| formula | case | method | core-level C 1s binding energy (from the vacuum level, calibrated to one measured line) [eV] | core-level C 1s binding-energy shift (relative to C bonded to 4 H in gaseous CH4) [eV] | initial-state part of the C 1s shift (relative to C bonded to 4 H in gaseous CH4) [eV] | final-state (screening) part of the C 1s shift (relative to C bonded to 4 H in gaseous CH4) [eV] |
|---|---|---|---|---|---|---|
| gaseous tert-butylamine (tBuNH2) | C atom (bonded to N and 3 C), isolated molecule | r²SCAN ΔSCF on r²SCAN+rVV10 geometries | 291.48 | 0.64 | 1.59 | -0.95 |